Calculations on a slab cut parallel to the (010) plane of Sc1 Zn2 Zr1 (approximately 14 Å thick, {110} in cubic notation, with lutetium replacing the outermost scandium) with HSE06 yield a calculated band-gap energy of 0.00 eV.
Calculations on Cl1 I3 Na2 Sn1 (Amm2, No. 38) with HSE06 yield an E_mix (ref. Na₂SnI₄ and Na₂SnCl₄, both Cmmm) of 12.18 meV atom⁻¹.
Calculations on a neutral H interstitial in Hg1 S5 Zn4 (I-4, No. 82) (30-atom supercell, elemental reference states) with SevenNet-l3i5 (machine-learned potential) yield a defect formation energy of 0.79 eV.
With r²SCAN, we obtain for the (11-20) surface of PtB (P-3m1) (6.1 Å film) an average nearest-neighbor distance of 1.960 Å, a film thickness measured between the outermost atomic centers of 4.513 Å and a shortest interatomic contact of 1.846 Å.
With HSE06, we obtain for the (11-20) Cd2 Hg3 S2 Te3 surface (R3m, No. 160) (film 4.4 angstroms in thickness) a calculated direct band gap of 2.279 eV.
Calculations on Si substituting for Ga in Sr5Ga2Bi (Fmmm) (1 in 8) with PET-OMat-S (machine-learned potential) yield a substitution energy of -0.28 eV.
With rSCAN, we obtain for a neutral Mo vacancy in a sheet of Mo1 S4 W1 (supercell of 24 atoms) a valence band maximum below the vacuum level of 5.96 eV.
With HSE06, we obtain for Hf1 O1 Zn1 Zr2 (Cmc2₁, No. 36) a N(E) within ~0.4 eV of EF of 0.442 states/eV per atom and an E_mix (ref. Zr₃ZnO and Hf₃ZnO, both Cmcm) of -2.502 meV atom⁻¹.
Calculations on NbAgIn (Cmcm) with LDA yield a calculated band-gap energy of 0.00 eV.
With PBEsol, we obtain for Bi3 Pd2 Sr2 (C2/m, No. 12) a bulk modulus K of 55 GPa.
With LDA, we obtain for In2GaN3 (R3) a calculated E_LUMO − E_HOMO of 0.173 eV.
Calculations on the (010) Mg1 Sc5 Se6 surface (C2/m, No. 12) (film 11.5 angstroms in thickness) with PBEsol yield a N(E) within ~0.2 eV of EF of 0.582 states/eV per atom.
With PBEsol, we obtain for Ag2 S1 Se1 Te1 (Cm, No. 8) a formation enthalpy of 0.02 eV/atom.
With PBEsol, we obtain for Pd6AuSb2 (C2/m) a bulk modulus K of 161 GPa.
With PET-OMat-S (machine-learned potential), we obtain for Bi1 P1 Sc2 (P6₃/mmc, No. 194) a bulk modulus K of 73 GPa.
With r²SCAN, we obtain for Sn incorporated on the Al sublattice (next to 6 Ni) in Al9 Cu2 Ni2 Pt2 (P-3m1, No. 164) (1 in every 27 substituted) a substitution energy of 1.13 eV.